Within r²SCAN, ZrO2:Mg (Pca2₁, 6.25% cation-site substitution, 3.12% of O sites vacant for charge balance) (stress-free, one SQS (Zr30Mg2O62), homogeneous switching, polar layers become spacers and spacers become polar) (remark: not checked against measurements) is found to have a polarization switching barrier of 28.2 meV per formula unit, a total energy change on polarization reversal with the dopant configuration frozen of 24.1 meV per formula unit and a c-axis spontaneous polarization, half the polarization change on switching of 41.0 μC/cm².

ZrO2 (Pca2₁) doped with Ge at 6.25% of the cation sublattice ((111) film, εxx = εyy = -1%, single SQS cell (Zr30Ge2O64), lowest unconstrained switching pathway found, 32 f.u. switched) was studied in r²SCAN (remark: not checked against measurements; the path passes a structure below both polar states), where its polarization switching barrier equals 1.4 meV per formula unit.

orthorhombic Pca2₁ HfO2 ((011) film, in-plane biaxial strain +3%, best (lowest) unconstrained path found for reversing P in 32 f.u.) was studied in GGA-PBEsol (remark: not checked against measurements), where its polarization switching barrier equals 21.5 meV per formula unit.

Within LDA, Pca2₁ HfO2 with 12.5% Y on cation sites and 6.25% F on anion sites (stress-free, one SQS (Hf28Y4O60F4), homogeneous switching, polar layers become spacers and spacers become polar) (remark: not checked against measurements; another path to the same state is lower) is found to have a polarization switching barrier of 156.0 meV per formula unit.

Be-Sn co-doped wurtzite GaN with 16.7% Be and 16.7% Sn on the cation sites (zero stress, single Ga32Be8Sn8N48 SQS, lowest-energy unconstrained switching path found, 48 f.u. reversed) was studied in r²SCAN (remark: not checked against measurements), where its polarization switching barrier equals 94.3 meV per formula unit.

Within r²SCAN, polar orthorhombic (Pca21) HfO2 with La on 3.12% of the cation sites, Sc on 3.12% of the cation sites and compensating vacancies on 1.56% of the O sites (stress-free, one quasi-random Hf30LaScO63 cell, lowest unconstrained path found for polarization reversal in 32 formula units) (remark: not checked against measurements) is found to have a polarization switching barrier of 54.5 meV per formula unit.

Within r²SCAN, orthorhombic Pca2₁ Hf0.5Zr0.5O2 (+2% biaxially strained (111) film, disorder represented by a single Hf16Zr16O64 SQS, concerted polarization flip along the tetragonal pathway) (remark: not checked against measurements) is found to have a polarization switching barrier of 45.3 meV per formula unit and a c-axis spontaneous polarization, half the polarization change on switching of 45.7 μC/cm².

La-substituted wurtzite Al0.67Sc0.33N (16.7% cation-site substitution) ((0001) film, -1% biaxial strain, Al24Sc16La8N48 SQS cell, homogeneous polarization switching via the h-BN-like structure) was studied in HSE06 on r2SCAN+rVV10 geometries (remark: not checked against measurements), where its polarization switching barrier equals 298.1 meV per formula unit.

ZrO2:Mg (Pca2₁, 3.12% cation-site substitution, 1.56% of O sites vacant for charge balance) ((001) film, -2% biaxial strain, Zr31MgO63 SQS cell, homogeneous polarization switching with polar and spacer layers interchanged) was studied in LDA (remark: not checked against measurements), where its polarization switching barrier equals 42.1 meV per formula unit, its total energy change on polarization reversal with the dopant configuration frozen equals 26.8 meV per formula unit and its c-axis spontaneous polarization, half the polarization change on switching equals 56.7 μC/cm².

In-substituted wurtzite GaN (33.3% cation-site substitution) ((0001) film, -1% biaxial strain, Ga32In16N48 SQS cell, homogeneous polarization switching via the h-BN-like structure) was studied in HSE06 on r2SCAN+rVV10 geometries (remark: not checked against measurements), where its polarization switching barrier equals 563.3 meV per formula unit.

ZrO2 (Pca2₁) doped with Ti at 6.25% of the cation sublattice ((111) film, εxx = εyy = -1%, single SQS cell (Zr30Ti2O64), lowest unconstrained switching pathway found, 32 f.u. switched) was studied in GGA-PBEsol (remark: not checked against measurements), where its polarization switching barrier equals 28.2 meV per formula unit.

Hf0.5Zr0.5O2 (Pca2₁) doped with Ge at 6.25% of the cation sublattice ((111) film, εxx = εyy = -1%, single SQS cell (Hf15Zr15Ge2O64), lowest unconstrained switching pathway found, 32 f.u. switched) was studied in GGA-PBEsol (remark: not checked against measurements), where its polarization switching barrier equals 13.6 meV per formula unit.

HfO2, polar orthorhombic Pca21 structure, O sublattice 1.56% vacant with no charge compensation ((111) film at +2% biaxial strain, Hf32O63 cell, uniform polarization reversal with the polar and spacer layers swapping roles) was studied in r2SCAN+rVV10 (remark: not checked against measurements; another path to the same state is lower), where its polarization switching barrier equals 75.1 meV per formula unit.

Hf0.5Zr0.5O2:Ga (Pca2₁, 6.25% cation-site substitution, 1.56% of O sites vacant for charge balance) (0% biaxially strained (001) film, disorder represented by a single Hf15Zr15Ga2O63 SQS, concerted polarization flip along the tetragonal pathway) was studied in r²SCAN (remark: not checked against measurements), where its polarization switching barrier equals 44.1 meV per formula unit, its total energy change on polarization reversal with the dopant configuration frozen equals 33.7 meV per formula unit and its c-axis spontaneous polarization, half the polarization change on switching equals 42.7 μC/cm².

Within GGA-PBEsol, polar orthorhombic (Pca21) HfO2 with Ce on 6.25% of the cation sites ((001) film at +2% biaxial strain, one quasi-random Hf30Ce2O64 cell, uniform polarization reversal with the polar and spacer layers swapping roles) (remark: not checked against measurements) is found to have a polarization switching barrier of 16.0 meV per formula unit, a total energy change on polarization reversal with the dopant configuration frozen of 0.0 meV per formula unit and a c-axis spontaneous polarization, half the polarization change on switching of 44.7 μC/cm².

Within r²SCAN, wurtzite AlN with Lu on 33.3% of the cation sites ((0001) film at +3% biaxial strain, one quasi-random Al32Lu16N48 cell, uniform polarization reversal through the layered hexagonal structure) (remark: not checked against measurements) is found to have a polarization switching barrier of 163.9 meV per formula unit, a total energy change on polarization reversal with the dopant configuration frozen of 1.5 meV per formula unit and a c-axis spontaneous polarization, half the polarization change on switching of 90.8 μC/cm².

wurtzite GaN alloyed with Sc at 25% of cation sites, with Sc filling contiguous (0001) planes in turn (stress: 0, cell: Ga36Sc12N48, polarization switching: homogeneous, path: via layered hexagonal) was studied in r²SCAN (remark: not checked against measurements), where its polarization switching barrier equals 324.2 meV per formula unit and its total energy change on polarization reversal with the dopant configuration frozen equals 0.0 meV per formula unit.

polar orthorhombic (space group No. 29) HfO2 co-substituted with Gd (6.25% of cation sites) and Ce (3.12% of cation sites) plus compensating O-site vacancies (1.56% of O sites) (σ = 0, Hf29Gd2CeO63 SQS (one configuration), homogeneous P reversal through P4_2/nmc) was studied in GGA-PBEsol (remark: not checked against measurements), where its polarization switching barrier equals 59.8 meV per formula unit, its total energy change on polarization reversal with the dopant configuration frozen equals 28.8 meV per formula unit and its c-axis spontaneous polarization, half the polarization change on switching equals 47.3 μC/cm².

Within GGA-PBEsol, La-substituted wurtzite Al0.75Sc0.25N (16.7% cation-site substitution) ((0001) film, εxx = εyy = -2%, single SQS cell (Al28Sc12La8N48), lowest unconstrained switching pathway found, 48 f.u. switched) (remark: not checked against measurements; the path passes a structure below both polar states) is found to have a polarization switching barrier of 26.6 meV per formula unit.

ZrO2:Gd (Pca2₁, 6.25% cation-site substitution, 1.56% of O sites vacant for charge balance) (Zr30Gd2O63 SQS (one configuration), (001) film strained biaxially by -2%, collective polarization reversal, anions crossing the cation planes, Pbcm-mediated) was studied in r2SCAN+rVV10 (remark: not checked against measurements), where its polarization switching barrier equals 140.3 meV per formula unit, its total energy change on polarization reversal with the dopant configuration frozen equals 18.0 meV per formula unit and its c-axis spontaneous polarization, half the polarization change on switching equals 68.2 μC/cm².

Within HSE06 on r2SCAN+rVV10 geometries, Ca-Ti co-doped wurtzite GaN with 12.5% Ca and 12.5% Ti on the cation sites (zero stress, single Ga36Ca6Ti6N48 SQS, lowest-energy unconstrained switching path found, 48 f.u. reversed) (remark: not checked against measurements) is found to have a polarization switching barrier of 73.8 meV per formula unit.

polar orthorhombic (space group No. 29) ZrO2 co-substituted with Al (3.12% of cation sites) and Gd (3.12% of cation sites) plus compensating O-site vacancies (1.56% of O sites) (σ = 0, Zr30AlGdO63 SQS (one configuration), homogeneous P reversal through P4_2/nmc) was studied in HSE06 on r2SCAN+rVV10 geometries (remark: not checked against measurements), where its polarization switching barrier equals 21.9 meV per formula unit.

Within GGA-PBEsol, polar orthorhombic (Pca21) HfO2 with Si on 6.25% of the cation sites ((111) film at -1% biaxial strain, one quasi-random Hf30Si2O64 cell, uniform polarization reversal through the tetragonal structure) (remark: not checked against measurements; the tetragonal structure is distorted) is found to have a polarization switching barrier of 31.2 meV per formula unit, a total energy change on polarization reversal with the dopant configuration frozen of 8.8 meV per formula unit and a c-axis spontaneous polarization, half the polarization change on switching of 41.5 μC/cm².

Within r²SCAN, Pca2₁ ZrO2 with 3.12% La on cation sites and 1.56% F on anion sites (σ = 0, Zr31LaO63F SQS (one configuration), homogeneous P reversal through P4_2/nmc) (remark: not checked against measurements) is found to have a polarization switching barrier of 38.1 meV per formula unit, a total energy change on polarization reversal with the dopant configuration frozen of 1.5 meV per formula unit and a c-axis spontaneous polarization, half the polarization change on switching of 49.0 μC/cm².

Within HSE06 on r2SCAN+rVV10 geometries, polar orthorhombic (Pca21) Hf0.5Zr0.5O2 with Er on 6.25% of the cation sites and compensating vacancies on 1.56% of the O sites (stress-free, one quasi-random Hf15Zr15Er2O63 cell, lowest unconstrained path found for polarization reversal in 32 formula units) (remark: not checked against measurements) is found to have a polarization switching barrier of 39.4 meV per formula unit.

Within LDA, polar orthorhombic (Pca21) ZrO2 with In on 6.25% of the cation sites and Nb on 6.25% of the cation sites (unstressed, one Zr28In2Nb2O64 SQS, uniform polarization inversion, SA-type oxygen displacement across the cation planes, Pbcm structure on the path) (remark: not checked against measurements) is found to have a polarization switching barrier of 124.5 meV per formula unit, a total energy change on polarization reversal with the dopant configuration frozen of 1.1 meV per formula unit and a c-axis spontaneous polarization, half the polarization change on switching of 66.2 μC/cm².

Within HSE06 on r2SCAN+rVV10 geometries, orthorhombic Pca2₁ ZrO2 ((001)-oriented film under -1% epitaxial (biaxial) strain, coherent switching by the shift-across (SA) path through Pbcm) (remark: not checked against measurements) is found to have a polarization switching barrier of 160.7 meV per formula unit.

Within HSE06 on r2SCAN+rVV10 geometries, B-substituted wurtzite AlN (8.33% cation-site substitution) ((0001) film, εxx = εyy = -2%, single SQS cell (Al44B4N48), lowest unconstrained switching pathway found, 48 f.u. switched) (remark: not checked against measurements) is found to have a polarization switching barrier of 88.7 meV per formula unit.

Mg-Zr co-doped wurtzite GaN with 8.33% Mg and 8.33% Zr on the cation sites (zero pressure, single Ga40Mg4Zr4N48 SQS realization, uniform (no nucleation or domain walls) switching through the layered hexagonal structure) was studied in r²SCAN (remark: not checked against measurements), where its polarization switching barrier equals 346.5 meV per formula unit, its total energy change on polarization reversal with the dopant configuration frozen equals 3.0 meV per formula unit and its c-axis spontaneous polarization, half the polarization change on switching equals 125.5 μC/cm².

ZrO2 (Pca2₁) doped with C at 6.25% of the cation sublattice (zero stress, single Zr30C2O64 SQS, lowest-energy unconstrained switching path found, 32 f.u. reversed) was studied in r2SCAN+rVV10 (remark: not checked against measurements), where its polarization switching barrier equals 60.3 meV per formula unit.

HfO2:Ca (Pca2₁, 3.12% cation-site substitution, 1.56% of O sites vacant for charge balance) (Hf31CaO63 SQS (one configuration), (111) film strained biaxially by +1%, collective polarization reversal, anions crossing the cation planes, Pbcm-mediated) was studied in r²SCAN (remark: not checked against measurements), where its polarization switching barrier equals 178.7 meV per formula unit, its total energy change on polarization reversal with the dopant configuration frozen equals -0.7 meV per formula unit and its c-axis spontaneous polarization, half the polarization change on switching equals 69.1 μC/cm².

polar orthorhombic (space group No. 29) Hf0.5Zr0.5O2 co-substituted with Y (6.25% of cation sites) and Sc (6.25% of cation sites) plus compensating O-site vacancies (3.12% of O sites) (zero stress, single Hf14Zr14Y2Sc2O62 SQS, lowest-energy unconstrained switching path found, 32 f.u. reversed) was studied in r2SCAN+rVV10 (remark: not checked against measurements; the polar phase is strongly distorted; its saddle is one of uniform reversal), where its polarization switching barrier equals 19.5 meV per formula unit.